First-principles data

SnGe5 (P-3m1, no. 164), neutral Ge vacancy (V_{Ge}) (site 5 of 5), 36-atom simulation cell, Ge-rich chemical potentials
functional: r²SCAN
formation enthalpy: 2.71 eV

(010)-oriented Sc3Ga2N5 surface (Immm, no. 71), 8.9 Å thin film
functional: HISS
IP: 4.89 eV

ZrOsAs (P31m), P substituting for As (next to 6 Os and 3 Zr), 1 in 9
functional: MS-B86bl
remark: doubtful: the cell's symmetry or starting geometry may have kept it from a lower structure
density of electronic states g(E) within roughly 0.4 eV on either side of the Fermi level: 0.479 states/eV per atom

Ir2Cu3Al5 (C2/m, no. 12), Ag atom occupying a Cu lattice site (Ag_{Cu}) (10-fold site), on 1 of 12 sublattice sites
functional: r2SCAN+SOC
remark: doubtful: it includes the strain energy of another functional's geometry
substitutional energy: 0.66 eV